Simulation summary

compound, space group, system, method, remark, result
Zn₂Ir₂YLaCa₂, C2, -, DFT-HSE06, -, density of electronic states g(E) within roughly 0.4 eV on either side of the Fermi level 0.514 states/eV per atom; enthalpy of mixing ΔH_mix from the Amm2 end members CaLaIrZn and CaYIrZn 0.233 meV/atom
D88 pentavanadium trisilicide, -, -, DFT-PBEsol, -, density of electronic states g(E) within roughly 0.4 eV on either side of the Fermi level 0.937 states/eV per atom; maximum local spin moment 0.000 μ_B
Ge3Si6C, Imm2, "neutral C-on-Ge antisite (site 2 of 3), 50-atom cell", DFT-HSE06, "doubtful: the average over energy may be far from the value at the Fermi level itself, and can even change the other way", density of electronic states g(E) within roughly 0.4 eV on either side of the Fermi level 0.021 states/eV per atom
α-tin, Fd-3m, "Br substitutional, 1 in 32", DFT-PBEsol, -, density of electronic states g(E) within roughly 0.4 eV on either side of the Fermi level 0.184 states/eV per atom